DFT results

wurtzite gallium(III) nitride (P6₃mc), (F_{N}–v_{Ga}) defect complex, net spin 2 μB at charge +1 and 1 μB at charge 0; DD-r2SCAN (remark: the spin is unsure); transition level above valence band (+1/0) 1.40 eV; transition level below conduction band (+1/0) 2.29 eV
zinc-blende ZnSe (F4̄3m), Pᵢ; HSE06 (remark: a lower state may be missing; a charge may not be stable; the host's gap may be too narrow; this method missed its lab check); transition level above valence band (+3/+1) 0.25 eV; transition level below conduction band (+3/+1) 2.17 eV; transition level above valence band (+1/0) 1.34 eV; transition level below conduction band (+1/0) 1.08 eV; transition level above valence band (0/-1) 1.49 eV; transition level below conduction band (0/-1) 0.93 eV
an extra In atom in organosilicate glass (SiCOH) with two methyl groups to three Si, mean over cells' lowest sites; r²SCAN (remark: not checked against measurements; the glass is a bond-switching model; inside a band); transition level above valence band (+2/+1) -0.49 eV
an extra In atom in amorphous Si4O5N2, mean over cells' lowest sites; r2SCAN+rVV10 on r2SCAN geometries (remark: not checked against measurements; a learned potential made the glass); transition level above valence band (+2/+1) 0.06 eV
an adatom of Mo on free-standing monolayer 2H-MoTe2; HSE06 (remark: the same atoms are lower as another defect; such values missed their lab check); transition level above valence band (+1/0) 0.84 eV; transition level below conduction band (+1/0) 0.73 eV; transition level relative to the vacuum level (+1/0) -4.37 eV
single S vacancy in a freestanding GaS monolayer; dielectric-dependent range-separated hybrid r2SCAN (remark: the defect holds the carrier little better than the perfect sheet does; such values missed their lab check); transition level above valence band (+2/+1) 0.45 eV; transition level below conduction band (+2/+1) 3.84 eV; transition level relative to the vacuum level (+2/+1) -6.89 eV
Hf on Se's site in free-standing monolayer 2H-WSe2; HSE06 (remark: such values missed their lab check); transition level above valence band (+1/0) 0.16 eV; transition level below conduction band (+1/0) 1.92 eV; transition level relative to the vacuum level (+1/0) -5.32 eV
monoclinic hafnium dioxide, v_{Hf}, net spin 0 μB at charge -2 and 1 μB at charge -3, in a metastable form at charge -3; DD-r2SCAN (remark: one charge is never the lowest (negative U)); transition level above valence band (-2/-3) 2.52 eV; transition level below conduction band (-2/-3) 4.06 eV
B-niobia (C2/c), Cᵢ; DD-RSH-CAM (remark: a lower state may be missing; this method missed its lab check); transition level above valence band (+4/+3) 3.90 eV; transition level below conduction band (+4/+3) 1.07 eV; transition level above valence band (+3/0) 4.28 eV; transition level below conduction band (+3/0) 0.68 eV
sinoite (disilicon dinitride oxide), (v_{N}–v_{Si}) defect complex, in its lowest form at each charge; HSE06 (remark: not checked against measurements); transition level above valence band (+1/0) 0.95 eV; pressure coefficient of the transition level's height above the valence band (+1/0) -2 meV/GPa; pressure coefficient of the transition level's depth below the conduction band (+1/0) 59 meV/GPa
Sb substituting for Sn in free-standing monolayer 1T-SnS₂; rev-vdW-DF2 (remark: such values missed their lab check); transition level above valence band (+1/0) 0.68 eV; transition level below conduction band (+1/0) 0.80 eV; transition level relative to the vacuum level (+1/0) -6.27 eV; transition level above valence band (0/-1) 1.29 eV; transition level below conduction band (0/-1) 0.20 eV; transition level relative to the vacuum level (0/-1) -5.66 eV
corundum (aluminium oxide), Cᵢ, net spin 1 μB at charge -1 and 0 μB at charge -2; HSE06; transition level above valence band (-1/-2) 5.43 eV; transition level below conduction band (-1/-2) 2.68 eV
2H-tungsten disulphide, La_{W}; HSE06 (remark: the carriers may be the host's own; not converged with the cell's size; less sure for a partly filled d or f shell; not checked against measurements); transition level above valence band (0/-1) 0.33 eV; transition level below conduction band (0/-1) 1.26 eV; transition level above valence band (-1/-2) 0.73 eV; transition level below conduction band (-1/-2) 0.86 eV
cassiterite (stannic oxide), Cu_{Sn}, in its lowest form at each charge; HSEsol (remark: the spin is unsure; not checked against measurements); transition level above valence band (0/-1) 0.69 eV; pressure coefficient of the transition level's height above the valence band (0/-1) -2 meV/GPa; pressure coefficient of the transition level's depth below the conduction band (0/-1) 55 meV/GPa
zinc-blende gallium(III) arsenide, Ba_{Ga}; HSE06 (remark: spin-orbit coupling matters here, and is left out; not checked against measurements); transition level above valence band (0/-1) 0.61 eV; transition level below conduction band (0/-1) 0.75 eV
α-As2Te3 (C2/m), interstitial Li; HSE06 + a hydrogenic model with r2SCAN's band mass (remark: a lower state may be missing; spin-orbit coupling matters here, and is left out; this method missed its lab check); transition level above valence band (+1/0) 0.75 eV; transition level below conduction band (+1/0) 0.00 eV
B-tantalum(V) oxide (C2/c), Ag_{Ta}; G0W0@r2SCAN + r2SCAN relaxation energies (remark: less sure for a partly filled d or f shell; the host's gap is unsure; not converged with the cell's size; not checked against measurements); transition level above valence band (0/-1) 1.12 eV; transition level above valence band (-3/-4) 3.15 eV
S on Mo's site in free-standing monolayer MoS2 (2H) under 2% biaxial compression; HSE06 (remark: such values missed their lab check); transition level above valence band (+1/0) 0.28 eV; transition level below conduction band (+1/0) 2.22 eV; transition level relative to the vacuum level (+1/0) -6.00 eV; transition level above valence band (0/-1) 1.49 eV; transition level below conduction band (0/-1) 1.01 eV; transition level relative to the vacuum level (0/-1) -4.79 eV
β-trisilicon tetranitride, Ta_{Si}; DD-RSH-CAM (remark: spin-orbit coupling matters here, and is left out; less sure for a partly filled d or f shell; an unsure finite-size correction; the carriers may be the host's own; a charge may not be stable; this method missed its lab check); transition level above valence band (-4/-5) 6.50 eV; transition level below conduction band (-4/-5) 0.38 eV
diamond-cubic germanium, Au_{Ge}; HSE06 (remark: an unsure finite-size correction; spin-orbit coupling matters here, and is left out; less sure for a partly filled d or f shell; this method missed its lab check); transition level above valence band (0/-1) 0.32 eV; transition level below conduction band (0/-1) 0.43 eV; vs expt.: Ge (Fd-3m): defect level above the valence band = 0.15 eV (for Au, acceptor), defect level below the conduction band = 0.2 eV (for Au, acceptor)
ordered Hf₀.₅Zr₀.₅O₂ (Pc), Mn_{Hf}, net spin 4 μB at charge -1 and 5 μB at charge -2; HISS (remark: this method missed its lab check); transition level above valence band (-1/-2) 3.07 eV; transition level below conduction band (-1/-2) 3.43 eV
Pd_N in free-standing monolayer h-BN; r2SCAN+rVV10 with spin–orbit coupling (remark: such values missed their lab check); transition level above valence band (+1/0) 1.79 eV; transition level relative to the vacuum level (+1/0) -4.25 eV; transition level above valence band (0/-1) 4.47 eV; transition level relative to the vacuum level (0/-1) -1.57 eV
S substituting for Zr in free-standing monolayer 1T-ZrS₂; r2SCAN+rVV10 with spin–orbit coupling (remark: one charge is never the lowest in HSE06 (negative U); such values missed their lab check); transition level above valence band (-1/-2) 1.43 eV; transition level below conduction band (-1/-2) 0.06 eV; transition level relative to the vacuum level (-1/-2) -5.33 eV
wurtzite aluminium nitride (P6₃mc), Au_{Al}, in its lowest form at each charge; DD-r2SCAN (remark: not checked against measurements); transition level above valence band (-1/-2) 3.28 eV; pressure coefficient of the transition level's height above the valence band (-1/-2) 9 meV/GPa; pressure coefficient of the transition level's depth below the conduction band (-1/-2) 35 meV/GPa